Compound	Symmetry	Case	Theory	Remark	Result
gas-phase ZnHI fragmenting into ZnI and atomic hydrogen	-	-	PBE0-D3(BJ)//ωB97X-D3(BJ)	not checked against measurements	dissociation energy at 0 K 3.10 eV
NH2* + O* → NH* + OH* on W(110)	-	-	r2SCAN+rVV10//rev-vdW-DF2	the same calculation in rev-vdW-DF2 missed its lab check	reaction barrier referenced to the separately adsorbed reactants 1.11 eV
Y-doped, O-deficient tetragonal HfO2 (P42/nmc) with Y on 6.25% of cation sites and compensating vacancies on 1.56% of O sites	-	Hf30Y2O63 SQS supercell, one configuration, matched to the polar phase's (111) plane at +2% biaxial strain, own lowest-energy orientation	DFT (LDA)	not checked against measurements; the tetragonal cell is distorted, and is tetragonal only on average	smallest of the three pseudocubic lattice parameters 5.047 Å; length of the middle pseudocubic axis 5.063 Å; longest cell edge in the pseudocubic setting 5.142 Å
HF-induced Si–Si bond scission in the silicon model cluster Si(SiH3)F2–SiH3 in the aqueous phase	-	with 2 extra explicit water molecules and 1 M etchant, via an associative route	DLPNO-CCSD(T)/CBS//B3LYP-D4 plus ωB97M-V/SMD solvation	this method missed its lab check	Gibbs free energy of the reactant complex relative to the separated reactants at 25 °C 30.2 kJ mol⁻¹; first transition-state free energy with respect to infinitely separated reactants (silicon–fluorine bond formation and hydrogen transfer, 25 °C) 43.3 kJ mol⁻¹; ΔGIM relative to the sum of the isolated reactants (adduct intermediate, T = 25 °C) 41.5 kJ mol⁻¹; free-energy change at 25 °C on going from the separated reactants to the second transition state (in which Si–Si breaks and H is transferred) 105.2 kJ mol⁻¹; free energy of the product complex with respect to the isolated reactants at 25 °C -96.5 kJ mol⁻¹
surface reaction Ru(cyclo[CCHCHCHCHCH])_ads → Ru_ads + cyclo[CCHCHCHCHCH]_ads on Ru(10-11)	-	-	rev-vdW-DF2	this method missed its lab check	activation barrier relative to the adsorbed reactant 0.48 eV
gaseous MoSF2⁺	-	doublet, cation of: difluorosulfidomolybdenum	ωB97X-D3(BJ)	-	harmonic vibrational wavenumber (mode 1 of 6, in increasing order) 121 1/cm; harmonic vibrational wavenumber (mode 2 of 6, in increasing order) 209 1/cm; harmonic vibrational wavenumber (mode 3 of 6, in increasing order) 218 1/cm; harmonic vibrational wavenumber (mode 4 of 6, in increasing order) 658 1/cm; harmonic vibrational wavenumber (mode 5 of 6, in increasing order) 759 1/cm; harmonic vibrational wavenumber (mode 6 of 6, in increasing order) 808 1/cm
Zr3Al	Pm-3m	-	rev-vdW-DF2	-	phonon cutoff frequency ν_max, excluding LO–TO splitting 256 1/cm; zero-point vibrational energy (ZPVE) 0.030 eV/atom; phonon entropy at 298 K per mole of formula units 133.1 J/(mol K)
bimolecular surface reaction of MoOF4 and SiH3 adsorbates to MoOF3 and SiH3F adsorbates on the (110) face of molybdenum	-	-	harmonic transition-state theory on RPBE//rev-vdW-DF2	-	log₁₀(k1/s⁻¹), forward step, per site with θ = 1 for each adsorbed reactant, T = 200 °C 7.3; log₁₀(k1/s⁻¹), forward step, per site with θ = 1 for each adsorbed reactant, T = 300 °C 8.2; log₁₀(k1/s⁻¹), forward step, per site with θ = 1 for each adsorbed reactant, T = 400 °C 8.9; 300 °C reverse rate constant per site at unit coverages, log10(k/s⁻¹) -1.4
methyl-terminated amorphous SiO2 with residual OH (2.8 Si-CH3 and 1.4 OH per nm²), a model of SiOCH	-	reaction O-H* + GeH4 → O-GeH3* + H2, in-plane cell area 1.45 nm², pressure of the gas 10 Pa	transition-state theory on rev-vdW-DF2//r2SCAN+rVV10	not checked against measurements; one patch of a glass that a learned potential made; the slab may have a lower form	common logarithm of k_des in s⁻¹ for the volatile product at 250 °C 12.4
HfSiO4	I41/amd, no. 141	B-on-O substitution	DD-RSH-CAM	an unsure finite-size correction	(3+/5+) transition level above the valence band 3.92 eV; (3+/5+) transition level below the conduction band 4.95 eV
N occupying the oxygen site in underdense a-InGaZnO4 (ρ = 4.75 g cm⁻³)	-	O site, original bond lengths Ga–O 1.88 Å, Zn–O 2.01 Å, In–O 2.26 and 2.45 Å	HSE06 (relaxed in HSE06)	a learned potential made the glass; not checked against measurements, and a related check on crystals missed; one site in one model	effective U parameter (correlation energy) -0.71 eV
ZnO	-	N-on-O substitution, net charge -1 e	DFT-r2SCAN	such values missed their lab check, which had only other elements	initial-state chemical shift of the Zn 2p binding energy with respect to the defect-free host, averaged over 4 atoms located 1.9 Å from the center of the defect -0.67 eV; Zn 2p binding energy shift relative to defect-free bulk in the initial-state approximation (single atom 3.2 Å from the defect centre) -0.42 eV